Computed values

Ba2Pd6AlSb (space group R-3m, #166)
functional: SevenNet-0 (machine-learned potential)
shear modulus (Hill average): 20.15 GPa
Young's modulus (Hill average): 55.63 GPa
elastic constant C11: 121.8 GPa
elastic constant C12: 63.15 GPa
elastic constant C13: 58.68 GPa
elastic constant C33: 97.17 GPa

PbSnTe2 (space group R3m, #160), (11-20) facet, film 8.8 angstroms in thickness
functional: hybrid DFT (HSE06)
calculated band gap: 1.30 eV

Bi2O2S (space group Pnnm), (100) surface, 7.6 Å film
functional: DFT (r2SCAN)
surface energy: 0.53 J/m2

YPtP (space group P-6m2, #187), (11-20) facet, film 10.2 angstroms in thickness
functional: v2-sregTM
work function: 4.12 eV

cubic ScN, lead atom occupying a scandium lattice site (Pb_Sc), 1 out of 16
functional: DFT (r2SCAN)
substitution energy: 7.66 eV

ZrNb2VN4 (space group Pmm2, #25)
functional: PET-OMAD-S (machine-learned potential)
bulk modulus: 283 GPa

ZrTi2Nb6 (space group C2/m, #12)
functional: DFT-PBEsol
bulk modulus: 150 GPa

Ga2Al2TeSeS2 (space group Pm)
functional: HSE06+D3
energy of mixing from GaAlTeS and GaAlSeS in the P3m1 structure: 1.566 meV/atom

InS (space group Pnnm), Rh substituting for S, 1 in 16
functional: PET-OMAD-S (machine-learned potential)
substitution energy: 2.01 eV

Nb5Te4 (space group I4/m, #87), (101) facet, film 13.7 angstroms in thickness
functional: SOGGA
density of states within about 0.2 eV of the Fermi level: 0.634 states/eV per atom

Ba2Pd5B4 (space group C2/m, #12), carbon atom occupying a boron lattice site (C_B) (9-fold site), 1 out of 12
functional: hybrid DFT (HSE06)
remark: doubtful: it includes the strain energy of another functional's geometry
substitution energy: 0.60 eV

CaScTiPt2 (space group I-4m2), (100) surface, 10.9 Å film
functional: r2SCAN+SOC
work function: 3.41 eV

Si2Te3, sheet
functional: hybrid DFT (HSE06)
calculated widest gap near the Fermi level: 0.680 eV
calculated gap between filled and empty levels: 0.000 eV

CeSi2 (space group I41/amd), Ge substituting for Si, 1 in 20
functional: hybrid DFT (HSE06)
density of states within about 0.4 eV of the Fermi level: 0.959 states/eV per atom

Sc2S (space group P6_3/mmc, #194), (10-10) facet, film 11.9 angstroms in thickness
functional: DFT-PBEsol
density of states within about 0.2 eV of the Fermi level: 1.333 states/eV per atom

Sr2Au2Sb (space group Immm, #71), bismuth atom occupying an antimony lattice site (Bi_Sb), 25% Bi doping
functional: MS0
density of states within about 0.4 eV of the Fermi level: 0.418 states/eV per atom